First-principles data

HSE run on SrVO3 [P21/m] finished: highest spin magnetic moment among all atomic sites = 0.993 μ_B
GGA-PBEsol run on MnIr₃Al₂ [P-3m1], moments aligned in the same direction finished: highest spin magnetic moment among all atomic sites = 3.368 μ_B, electronic density of states near the Fermi level (within about 0.4 eV) = 0.348 states/eV per atom, spin polarisation of the electronic states near the Fermi level = 75.85 %